Simulation summary

## CuAu-ordered GaAlN2 (P-4m2)
r2SCAN+rVV10 results
V/N: 10.8 Å3/atom

## GaB7N4P4 (Pmm2), at 2 GPa
GFN1-xTB (tight binding) results
V/N: 11.9 Å3/atom